DFT results

## In2GaAl5N8 (P3m1), +1.6% biaxial strain in the (0001) plane
DFT-PBE results
out-of-plane strain normal to (0001): -0.877 %

## rhombohedral Ge₃Si₃N₈ (R3), -2.4% biaxial strain in the (0001) plane
DFT-PBE results
out-of-plane strain normal to (0001): 1.236 %

## kochkarite (Bi₄PbTe₇), -1.5% biaxial strain in the (0001) plane
PBE+D3(BJ) results
out-of-plane strain normal to (0001): 1.601 %

## trigonal TiZrHfN₃ (P3m1), +2.25% biaxial strain in the (0001) plane
DFT-PBEsol results
out-of-plane strain normal to (0001): -1.790 %

## hexagonal Zn₃Ni₄La₂Ge₃ (P6/mmm), -1.2% biaxial strain in the (0001) plane
DFT-PBEsol results
out-of-plane strain normal to (0001): 0.974 %

## trigonal SnZrHfS₆ (P3m1), -2% biaxial strain in the (0001) plane
PBE+D3(BJ) results
out-of-plane strain normal to (0001): 0.961 %

## rhombohedral Ga₂PtIrSc₄ (R3̄m), -1.6% biaxial strain in the (0001) plane
DFT-PBEsol results
out-of-plane strain normal to (0001): 1.383 %

## Ga5InN6 (P3m1), +0.5% biaxial strain in the (0001) plane
DFT (r2SCAN) results
out-of-plane strain normal to (0001): -0.248 %

## rhombohedral Al₃InO₆ (R3), +2.4% biaxial strain in the (0001) plane
DFT-PBEsol results
out-of-plane strain normal to (0001): -1.456 %

## β-trisilicon tetranitride, -0.75% biaxial strain in the (0001) plane
DFT-PBE results
out-of-plane strain normal to (0001): 0.315 %

## Bi2RuFeO6 (R3), -1.6% biaxial strain in the (0001) plane
DFT-PBE results
out-of-plane strain normal to (0001): 2.531 %

## hexagonal GaInSe₂ (P6̄m2), +1.6% biaxial strain in the (0001) plane
r2SCAN+D3(BJ) results
out-of-plane strain normal to (0001): -1.023 %

## TiMn2 (P63/mmc), -2% biaxial strain in the (0001) plane
DFT-PBE results
out-of-plane strain normal to (0001): 2.008 %

## cinnabar-type HgSe (P3221), +1.5% biaxial strain in the (0001) plane
PBE+D3(BJ) results
out-of-plane strain normal to (0001): -1.188 %

## trigonal Mo₃WS₆Se₂ (P3m1), +3% biaxial strain in the (0001) plane
PBE+D3(BJ) results
out-of-plane strain normal to (0001): -1.057 %

## RhCo3Si4 (R3), +0.8% biaxial strain in the (0001) plane
DFT-PBE results
out-of-plane strain normal to (0001): -0.614 %

## CrFeAs2 (P-3m1), +1% biaxial strain in the (0001) plane
DFT-PBE results
out-of-plane strain normal to (0001): -0.777 %

## 6H-SiC (P63mc), +2% biaxial strain in the (0001) plane
DFT-PBEsol results
out-of-plane strain normal to (0001): -0.403 %

## rhombohedral AlYSe₃ (R32), -3% biaxial strain in the (0001) plane
DFT-PBEsol results
out-of-plane strain normal to (0001): 3.153 %

## trigonal ZrHfSe₄ (P3̄m1), +1% biaxial strain in the (0001) plane
PBE+D3(BJ) results
out-of-plane strain normal to (0001): -0.392 %

## rhombohedral Ge₄SnSiN₈ (R3m), -0.5% biaxial strain in the (0001) plane
DFT-PBEsol results
out-of-plane strain normal to (0001): 0.190 %

## rhombohedral perovskite lanthanum gallium oxide, +1.2% biaxial strain in the (0001) plane
DFT-PBE results
out-of-plane strain normal to (0001): -0.755 %

## hexagonal Co₃Ti₃Ge₂Si (P6̄2m), -0.5% biaxial strain in the (0001) plane
DFT-PBE results
out-of-plane strain normal to (0001): 0.551 %

## trigonal MoTiTe₄ (P3̄m1), -1% biaxial strain in the (0001) plane
rev-vdW-DF2 results
out-of-plane strain normal to (0001): 0.961 %

## trigonal AlGa₂InSe₄ (P3m1), -1% biaxial strain in the (0001) plane
PBE+D3(BJ) results
out-of-plane strain normal to (0001): 0.573 %

## Cd2I3Cl (R-3m), +1.6% biaxial strain in the (0001) plane
PBE+D3(BJ) results
out-of-plane strain normal to (0001): -1.248 %

## rhombohedral Zn₃Cd₂S₃Se₂ (R3m), -0.8% biaxial strain in the (0001) plane
DFT (LDA) results
out-of-plane strain normal to (0001): 0.602 %

## trigonal AlIn₂N₃ (P3m1), -1% biaxial strain in the (0001) plane
DFT-PBE results
out-of-plane strain normal to (0001): 0.617 %

## HfSSe (P3m1), -1% biaxial strain in the (0001) plane
PBE+D3(BJ) results
out-of-plane strain normal to (0001): 0.377 %

## WSSe (P-6m2), -1.6% biaxial strain in the (0001) plane
PBE+D3(BJ) results
out-of-plane strain normal to (0001): 0.584 %

## TiS2 (P-3m1), +1% biaxial strain in the (0001) plane
PBE+D3(BJ) results
out-of-plane strain normal to (0001): -0.384 %

## rhombohedral Ga₃PbCo₃Mn (R3), +1% biaxial strain in the (0001) plane
DFT-PBEsol results
out-of-plane strain normal to (0001): -1.212 %